the Y + Cs system (two neutral atoms in free space) (lowest state found, classical two-body scattering using the repulsive portion of V(R), COM collision energy) was studied in scalar-relativistic r2SCAN (remark: not checked against measurements), where its σMT(E = 100 eV) equals 6.07 Å², its σMT(E = 300 eV) equals 3.66 Å², its σMT(E = 1000 eV) equals 1.93 Å² and its σMT(E = 3000 eV) equals 1.02 Å².

the gas-phase reaction e + Mo(CO)2(N2) → N2⁺ + Mo(CO)2 + 2e was studied in ωB97M-V//ωB97X-D3(BJ) (remark: not checked against measurements; a ground state's spin is unsure), where its thermochemical threshold at 0 K equals 17.08 eV.

Within rev-vdW-DF2, a 2-atom Cu cluster on bare bixbyite In2O3(111) (lowest-energy geometry found, no chemical reaction with the support) (remark: the same calculation in r2SCAN+rVV10 missed its lab check; rests on an intact structure that is metastable against reacting with the surface) is found to have an Eb/n relative to isolated adatoms (positive = attractive) of -0.28 eV, an energy required to detach a single atom from the cluster onto the bare surface as an isolated adatom of -0.57 eV, a formation energy per atom with respect to bulk metal of 1.19 eV and a cohesive energy per atom of the adsorbed cluster, including its bonding to the surface, vs. free atoms (positive = bound) of 2.41 eV.

the hcp Ru(0001) / AlAu2-terminated P21/m AuAl(101) junction (stack order bottom → top, 10:2 coincidence-lattice match, strained by at most 2.7%, twist angle 8° between consecutive crystals' close-packed rows) was studied in LAK + Landauer transport (remark: the same calculation in r2SCAN missed its lab check on sharp joins of pure metals; an idealized interface), where its specific resistance (resistance × area) equals 2.23 fΩ m², its mean reflection coefficient for electrons arriving from the bottom Ru layer equals 82.5 %, its mean R for electrons entering the interface from the upper AuAl equals 49.5 % and its Landauer–Büttiker conductance per unit area equals 0.2961 ×10¹⁵ S/m².

an atomic C adlayer on Si-terminated hexagonal MoSi2(10-11) (supercell area of 1.07 nm²) was studied in r2SCAN+rVV10//rev-vdW-DF2 (remark: not checked against measurements), where its mean energy of formation per adsorbate from CH4(g) and H2(g) at 0.9 per nm² equals 1.67 eV.

potassium interstitial in amorphous CaMgSi2O6 (charge q = +1, average of all cells) was studied in r2SCAN (remark: a learned potential made the glass), where its Bader charge on the potassium (K) atom at the migration transition state equals 0.85 e, its N↑ − N↓ at the saddle point of migration equals 0 Bohr magnetons, its d_min(K–X), X = any atom, migration saddle point equals 2.46 Å and its E_strain of the glass (transition state of migration) equals 2.96 eV.

The recoil ejection of NH2 from the surface of NH2/NH-terminated amorphous Si3N4 after structural rearrangement (center-of-mass impulse on NH2 along the outward normal, with its N atom 0.75 Å below the highest atom and 1 N-Si bond to the substrate, cell area 1.16 nm², T = 0 K) was studied in r2SCAN molecular dynamics (remark: not checked against measurements; a learned potential made the glass), where its outward translational energy of desorbed NH2 (estimated, 6.206 eV recoil) equals 0.30 eV and its outward translational energy of desorbed NH2 (estimated, 7.251 eV recoil) equals 1.49 eV.

Within LAK on r2SCAN geometries, a Zn atom (neighbours O at 1.86, 1.98, 2.03 and 2.15 Å; H at 1.75 Å; nearest metal Zn at 3.04 Å; 1.75 Å from the defect) at interstitial H (charge 0; as H on metal; nearest metals Zn at 1.7 Å, In at 2.1 Å, Zn at 3.0 Å, Zn at 3.3 Å and In at 3.4 Å) in a-In-Zn-O (cation ratio In:Zn = 2:1) (remark: a learned potential made the glass; the structure isn't a minimum in HSE06; this form is never the stable one in HSE06) is found to have an atomic s spin population ρs in the PAW sphere of -0.018 electrons, an atomic p spin population (PAW sphere) of -0.003 electrons and a d contribution to the atomic spin moment inside the PAW sphere of 0.098 electrons.

Sn on Hf's site in monoclinic HfO2 (P21/c) (charge +1, spin 1/2, about C1 symmetry, nucleus: Hf with 7 O at 2.03 to 2.21 Å, 2.17 Å from the atom with the most spin) was studied in DD-PBE0 on HSE06 geometries, where its integrated spin magnetization in the atom's Voronoi volume equals -0.013 electrons.

Within ωB97M-V/SMD//B3LYP-D4, InCl2(H2O)-NH2 (solvent: water) (before any attack on the bond shown by the dash, its lowest tautomer has a proton moved) is found to have a Wiberg bond index (WBI) for the In-N bond to the departing group of 0.40, an IAO atomic charge at the In centre of 1.39 e, a leaving-nitrogen IAO charge of -0.82 e, an energy of the highest occupied molecular orbital of -10.708 eV and an E(LUMO) (may correspond to a diffuse state) of 0.014 eV.

F hopping between interstitial positions in Cu (path: the lowest for long-range travel) was studied in r2SCAN (remark: the same calculation in PBEsol missed its lab check), where its migration volume ΔVm = ∂Em/∂P equals 0.0 Å^3, its strain derivative of the migration barrier for biaxial strain in the (111) plane (tensile positive), minimum over orientations equals -75 meV/%, its strain derivative of the migration barrier for biaxial strain in the (111) plane (tensile positive), maximum over orientations equals 24 meV/% and its change in migration barrier per unit tensile strain, uniaxial stress along [100] equals 0 meV/%.

Within rev-vdW-DF2//PBE0-D3(BJ), the gas-phase reaction Al(CH3CH(CH2)CH3)2Cl → Al(CH3CH(CH2)CH3)(CH3)Cl + CH3CHCH2 (remark: the same calculation in ωB97M-V missed its lab check on main-group barriers) is found to have an Eyring activation enthalpy at 298 K (single step) of 129.4 kJ/mol.

The reaction HfCl4 → HfCl3* + Cl* (dissociative adsorption) on bare Ru(0001) surface (1.01 nm² supercell) was studied in r2SCAN+rVV10, where its R(Hf-Cl) in the transition-state geometry, bond broken equals 2.77 Å and its lower bound on ν_imag at the transition state equals 45 cm-1.

Si on Al's site in zinc-blende AlP (F-43m) (charge +1, no free-carrier scattering) was studied in PBEsol (partly with r2SCAN force constants) + T-matrix and Boltzmann transport (remark: the same calculation in r2SCAN missed its lab check on dopants that give free carriers; the defect's scattering is probably a little low), where its κL at 300 K with 1 × 10¹⁷ defects/cm³ equals 82.6 W/m-K, its phonon heat conductivity for 1 × 10¹⁸ defects per cubic centimetre at 300 K equals 82.5 W/m-K, its lattice thermal conductivity at 300 K for a defect concentration of 1 × 10¹⁹ cm⁻³ equals 81.4 W/m-K, its lattice contribution to the thermal conductivity at 300 K with 1 × 10²⁰ defects per cm³ equals 72.6 W/m-K and its lattice thermal conductivity κL (300 K, 1e21 defects/cm³) equals 46.6 W/m-K.

Within r2SCAN + spin-orbit coupling + a Boltzmann size-effect model, YRu2Si2 (I4/mmm) (averaged over orientations, single crystal with fully diffuse surfaces) (remark: not checked against measurements; its bulk resistivity comes from a calculation that missed its lab check) is found to have a thin-film resistivity at 295 K and 5 nm thickness of 29.6 uOhm cm, a thin-film resistivity at 295 K and 10 nm thickness of 22.9 uOhm cm, a thin-film resistivity at 295 K and 20 nm thickness of 19.3 uOhm cm and a thin-film resistivity at 295 K and 50 nm thickness of 17.3 uOhm cm.

The Shockley partial of 90° character in CdTe (F-43m, #216) (Burgers vector 1/6⟨112⟩, line along ⟨110⟩, glide plane (111), core structure: glide set, unreconstructed, dipole array with cores 22 Å apart) was studied in r2SCAN (remark: not checked against measurements), where its minimum Voronoi atomic volume deviation from the bulk value in the Cd dislocation core equals -4.7 % and its maximum change in atomic Voronoi volume relative to bulk at the Cd core equals 14.3 %.

Within PBEsol, the band of the symmetric C-H stretch of CH3 bonded to C (one mode per cell) at the reacting site after the step Si-H* + Si(nPr)(OMe)3 → Si-Si(nPr)(OMe)2* + MeOH on (2×1)-reconstructed Si(100) surface with each dimer atom capped by a single H (1.2 nm² surface cell) (remark: the product may have lower forms) is found to have an ω_harm of 2942 cm-1.

A Zn atom (bonded to 4 O; 3.84 Å from the defect) at an O vacancy holding one H (charge +1; as H on metal; the missing O was bonded to 2 In and 2 Ga; nearest metals Ga at 2.1 Å, In at 2.2 Å, In at 2.2 Å, Ga at 2.4 Å and In at 3.5 Å) in amorphous In-Ga-Zn-O (In:Ga:Zn = 3:2:1) was studied in LAK on r2SCAN geometries (remark: such values missed their lab check; a learned potential made the glass), where its ⁶⁷Zn quadrupolar coupling constant C_Q equals 18.8 MHz.

Within CCSD(T)//ωB97X-D3(BJ), the gas-phase electron-impact dissociative ionization MoCl3Br + e⁻ → Br⁺ + MoCl3 + 2e⁻ (remark: not checked against measurements; some of this molecule's thresholds have a large triples correction) is found to have a thermochemical threshold at 0 K of 14.42 eV.

A C–O defect pair (C_Al–O_i) in alpha-Al2O3 (charge -3, C1 symmetry, local vibrational mode: the 3rd highest of 3) was studied in PBEsol at r2SCAN's lattice (remark: its lab check passed, but had no case like this), where its harmonic vibrational wavenumber equals 983 cm-1.

Within transition-state theory with Eckart tunneling on PBE0-D3(BJ)//ωB97X-D3(BJ), the gas-phase reaction HfCpCl3 + SiF(OSiH3)3 → HfCpCl2F + SiCl(OSiH3)3 (second reactant: a molecular model of a fluoride; surface modeled: silica) (remark: not checked against measurements; another of the model's groups binds in the highest saddle, which may lie too low) is found to have a log10 rate constant (cm3 molecule-1 s-1, 100 °C, high-P limit) of -27.1, a log10 rate constant (cm3 molecule-1 s-1, 200 °C, high-P limit) of -25.2, a log10 rate constant (cm3 molecule-1 s-1, 300 °C, high-P limit) of -23.9 and a log10 rate constant (cm3 molecule-1 s-1, 400 °C, high-P limit) of -23.0.

Within harmonic transition-state theory on r2SCAN+rVV10//rev-vdW-DF2, the reaction Rh(C2H5)F3* → RhF3* + C2H5* on Al/Rh-terminated RhAl(110) (remark: the same calculation in rev-vdW-DF2 missed its lab check on barriers) is found to have a log10 k_fwd (s⁻¹) at 200 °C of -0.1, a log10 k_fwd (s⁻¹) at 300 °C of 2.5, a log10 k_fwd (s⁻¹) at 400 °C of 4.1 and a log10(k_rev/s⁻¹) at 300 °C, per site at unit coverages of 13.1.

Within HSE06 + Boltzmann transport with a constant mean free path, Pd2PbBi (Cm, #8) (crystal structure from r2SCAN, cell edges c, a, b in order of increasing length) (remark: the same calculation in r2SCAN missed its lab check; the mean Hall coefficient's sign depends on the scattering that is assumed) is found to have a directional mean of the ordinary Hall coefficient for ωcτ ≪ 1 at 295 K (RH < 0 for electrons) of 0.214 ×10⁻¹⁰ m³/C.

single rhenium adatom on an unsupported perfect monolayer of h-BN was studied in RPBE on r2SCAN+rVV10 geometries (remark: the same calculation in r2SCAN+rVV10 missed its lab check; a second code binds it more weakly), where its binding energy at the global-minimum site with respect to the free atom, positive if bound equals -0.17 eV and its penetration transition-state energy vs. free atom equals 4.75 eV.